| formula | space group | system | theory | remark | result |
|---|---|---|---|---|---|
| BeZn7S5Se3 | P3m1 | - | DFT (PBEsol) | without LO-TO splitting | highest optical phonon frequency at Γ 588 cm⁻¹ |
| Ba3MgO | Pm-3m | - | MN15-L | - | density of states within about 0.2 eV of the Fermi energy 1.171 states/eV per atom |
| TaNiCu4 | F-43m | - | SevenNet-l3i5 (machine-learned potential) | - | compression modulus 248 GPa |
| BaHfAs2O8 | C2/m | - | SevenNet-0 (machine-learned potential) | - | formation enthalpy -2.3 eV/atom |
| InAl5N6 | P31m | on the lattice of GaAl5N6 | r2SCAN meta-GGA | - | ⟨d_NN⟩ 1.872 Å; In-site bond length averaged over the 4 nearest neighbours 2.109 Å |
| HfZrN2 | I4_1/amd | - | AM05 | - | formation enthalpy -2.1 eV/atom |
| Li2CdSiSe2Te2 | Fmm2 | - | DFT-LDA | - | m_h* (harmonic average over directions) 0.646 m_e; isotropic shear modulus μ (Hill approximation) 13.61 GPa; VRH-averaged elastic modulus E 36.32 GPa; isotropic Poisson ratio (VRH) 0.334; longitudinal wave velocity of the polycrystalline aggregate 3.425 km s⁻¹ |
| In3Al3AsN4Sb | Cm | - | HSE06 hybrid DFT | doubtful | density of states within about 0.4 eV of the Fermi energy 0.183 states/eV per atom |
| RhPt2Zn | Cmmm | - | DFT (PBEsol) | - | softest optical mode frequency at q = 0 (negative if unstable) 68.02 cm⁻¹ |
| TiSiTaC3 | Imm2 | - | r2SCAN meta-GGA | - | V/N 10 Å^3/atom |
| TiTe2 (titanium(IV) telluride) | R-3m | - | DFT-LDA | - | softest optical mode frequency at q = 0 (negative if unstable) 98.34 cm⁻¹ |
| Na2PbCdCl6 | R3 | - | vdW-DF-cx | - | CBM effective mass 0.85 m_e |
| TiNb3Si8 | Cm | - | r²SCAN-L | - | density of states within about 0.4 eV of the Fermi energy 0.423 states/eV per atom |
| CuPdSn8 | C222 | - | r2SCAN meta-GGA | - | theoretical density 7.734 g cm⁻³; ⟨d_NN⟩ 2.780 Å; unit-cell parameter a 6.384 Å; unit-cell edge length b 11.78 Å; lattice constant c 6.394 Å; Pd-site bond length averaged over the 8 nearest neighbours 2.807 Å |
| CaNiLiGa | R3m | - | PET-OMat-S (machine-learned potential) | - | formation enthalpy -0.3 eV/atom |
| CsKLi2Se2 | P4mm | - | DFT (PBEsol) | - | ε_s 9 |